Simulation summary

## Ge₅F₁₂ [P2₁/c, No. 14]
r2SCAN+rVV10 results
elastic constant (C11): 46.9 GPa
elastic constant (C12): 11.8 GPa
elastic constant (C13): 9.6 GPa
elastic constant (C22): 44.7 GPa
elastic constant (C23): 9.5 GPa
elastic constant (C33): 31.7 GPa

## Ba5VN5 [C2/m]
r2SCAN+rVV10 results
elastic constant (C44): 3.3 GPa
elastic constant (C55): 13.0 GPa
elastic constant (C66): 27.7 GPa
elastic constant (C15): -0.4 GPa
elastic constant (C25): -3.3 GPa
elastic constant (C35): 0.9 GPa

## LaCo2Zn3 [Pmma]
r2SCAN results
elastic constant (C44): 41.9 GPa
elastic constant (C55): 42.5 GPa
elastic constant (C66): 51.7 GPa

## GaPdTm [Pnma, No. 62]
r2SCAN results
elastic constant (C44): 48.9 GPa
elastic constant (C55): 13.6 GPa
elastic constant (C66): 22.8 GPa

## Ti₇Fe₉O₂₄ [P1, No. 1]
r2SCAN+U results
elastic constant (C11): 311 GPa
elastic constant (C12): 128 GPa
elastic constant (C13): 150 GPa
elastic constant (C22): 257 GPa
elastic constant (C23): 144 GPa
elastic constant (C33): 272 GPa

## C14 Fe₂Hf
r2SCAN results
elastic constant (C11): 287 GPa
elastic constant (C12): 85.6 GPa
elastic constant (C13): 81.4 GPa
elastic constant (C33): 275 GPa
elastic constant (C44): 80.3 GPa

## AuMg₂ [Pnma, No. 62]
r2SCAN results
elastic constant (C44): 32.1 GPa
elastic constant (C55): 16.5 GPa
elastic constant (C66): 39.4 GPa

## ZrMnCa₂O₆ [P2₁/c, No. 14]
r2SCAN+U results
elastic constant (C46): 4.6 GPa

## RuV₃Zr₂ [P6₃/mmc, No. 194]
r2SCAN results
elastic constant (C11): 247 GPa
elastic constant (C12): 107 GPa
elastic constant (C13): 122 GPa
elastic constant (C33): 262 GPa
elastic constant (C44): 26.9 GPa

## Ba₆Ge₅N₂ [Pmmn, No. 59]
r2SCAN results
elastic constant (C11): 78.1 GPa
elastic constant (C12): 16.9 GPa
elastic constant (C13): 21.9 GPa
elastic constant (C22): 79.6 GPa
elastic constant (C23): 26.6 GPa
elastic constant (C33): 66.7 GPa

## In₂Pd₅La [Immm, No. 71]
r2SCAN results
elastic constant (C11): 136 GPa
elastic constant (C12): 74.5 GPa
elastic constant (C13): 86.3 GPa
elastic constant (C22): 176 GPa
elastic constant (C23): 91.7 GPa
elastic constant (C33): 187 GPa

## C₂₅H₃₁O₂Rh [P1, No. 1]
r2SCAN+rVV10 results
elastic constant (C11): 23.9 GPa
elastic constant (C12): 10.4 GPa
elastic constant (C13): 3.2 GPa
elastic constant (C22): 18.3 GPa
elastic constant (C23): 10.3 GPa
elastic constant (C33): 24.4 GPa

## HgB₄O₇ [Pmn2₁, No. 31]
r2SCAN results
elastic constant (C11): 295 GPa
elastic constant (C12): 53.6 GPa
elastic constant (C13): 50.2 GPa
elastic constant (C22): 315 GPa
elastic constant (C23): 53.5 GPa
elastic constant (C33): 374 GPa

## ordered Sb₂Se₂.₂₅S₀.₇₅ [P-1, No. 2]
r2SCAN+rVV10 results
elastic constant (C24): 0.2 GPa
elastic constant (C25): -0.2 GPa
elastic constant (C26): 0.0 GPa
elastic constant (C34): 0.0 GPa
elastic constant (C35): 0.0 GPa
elastic constant (C36): 0.1 GPa

## Bi₂In₂Au₃ [C2/m, No. 12]
r2SCAN+rVV10 results
elastic constant (C44): 22.8 GPa
elastic constant (C55): 8.5 GPa
elastic constant (C66): 24.6 GPa
elastic constant (C15): 7.4 GPa
elastic constant (C25): -4.4 GPa
elastic constant (C35): 3.8 GPa

## ZnFeZr₆ [I4/mmm, No. 139]
r2SCAN results
elastic constant (C11): 145 GPa
elastic constant (C12): 80.0 GPa
elastic constant (C13): 82.5 GPa
elastic constant (C33): 130 GPa
elastic constant (C44): 55.5 GPa
elastic constant (C66): 52.6 GPa

## Fe₃CoBi₄O₁₂ [P1, No. 1]
r2SCAN+U results
elastic constant (C24): -29.7 GPa
elastic constant (C25): 15.2 GPa
elastic constant (C26): 17.4 GPa
elastic constant (C34): -8.1 GPa
elastic constant (C35): 14.2 GPa
elastic constant (C36): 20.8 GPa

## Zr4PdSi [P4/mcc]
r2SCAN results
elastic constant (C11): 207 GPa
elastic constant (C12): 101 GPa
elastic constant (C13): 81.7 GPa
elastic constant (C33): 224 GPa
elastic constant (C44): 53.6 GPa
elastic constant (C66): 37.1 GPa

## ordered Cs₀.₄Li₀.₆I [C2/m, No. 12]
r2SCAN+rVV10 results
elastic constant (C44): 6.6 GPa
elastic constant (C55): 7.7 GPa
elastic constant (C66): 10.7 GPa
elastic constant (C15): -0.3 GPa
elastic constant (C25): -0.5 GPa
elastic constant (C35): 1.7 GPa

## Pd₄FeTi [Cmmm, No. 65]
r2SCAN results
elastic constant (C11): 224 GPa
elastic constant (C12): 141 GPa
elastic constant (C13): 153 GPa
elastic constant (C22): 245 GPa
elastic constant (C23): 136 GPa
elastic constant (C33): 221 GPa

## HgAs₂ [C2/m, No. 12]
r2SCAN+rVV10 results
elastic constant (C46): -5.3 GPa

## C₁₆H₁₆Cl₂O₂Sn [Cc, No. 9]
r2SCAN+rVV10 results
elastic constant (C44): 5.0 GPa
elastic constant (C55): 3.5 GPa
elastic constant (C66): 2.0 GPa
elastic constant (C15): 1.5 GPa
elastic constant (C25): 0.1 GPa
elastic constant (C35): -1.3 GPa

## IrBa₂Si [R3m, No. 160]
r2SCAN+rVV10 results
elastic constant (C11): 62.4 GPa
elastic constant (C12): 33.4 GPa
elastic constant (C13): 4.9 GPa
elastic constant (C33): 36.7 GPa
elastic constant (C44): 0.7 GPa
elastic constant (C14): 0.7 GPa

## Sr2MgRh3As4 [P-4m2]
r2SCAN results
elastic constant (C11): 153 GPa
elastic constant (C12): 62.6 GPa
elastic constant (C13): 76.2 GPa
elastic constant (C33): 145 GPa
elastic constant (C44): 48.7 GPa
elastic constant (C66): 27.0 GPa

## Ir₄CaP₃ [P4/mmm, No. 123]
r2SCAN results
elastic constant (C11): 352 GPa
elastic constant (C12): 190 GPa
elastic constant (C13): 83.7 GPa
elastic constant (C33): 247 GPa
elastic constant (C44): 70.9 GPa
elastic constant (C66): 185 GPa

## AlMn₂ [Cmcm, No. 63]
r2SCAN results
elastic constant (C11): 107 GPa
elastic constant (C12): 54.2 GPa
elastic constant (C13): 42.8 GPa
elastic constant (C22): 98.0 GPa
elastic constant (C23): 60.9 GPa
elastic constant (C33): 125 GPa

## Zr2MoGe6 [C222]
r2SCAN results
elastic constant (C44): 88.5 GPa
elastic constant (C55): 97.7 GPa
elastic constant (C66): 103 GPa

## Al₃CoLu₂ [P6₃/mmc, No. 194]
r2SCAN results
elastic constant (C11): 195 GPa
elastic constant (C12): 55.9 GPa
elastic constant (C13): 43.7 GPa
elastic constant (C33): 193 GPa
elastic constant (C44): 74.8 GPa

## NbScO₄ [Cmmm, No. 65]
r2SCAN results
elastic constant (C44): 76.0 GPa
elastic constant (C55): 130 GPa
elastic constant (C66): 36.9 GPa

## FeCs₅O₄ [P2₁/c, No. 14]
r2SCAN+U+rVV10 results
elastic constant (C46): -1.7 GPa

## C6H8N12Zn [P-1]
r2SCAN+rVV10 results
elastic constant (C45): 1.6 GPa
elastic constant (C46): -0.3 GPa
elastic constant (C56): 0.1 GPa

## AuCa₂Sr₂ [C2/m, No. 12]
r2SCAN results
remark: elastically unstable
elastic constant (C46): -3.4 GPa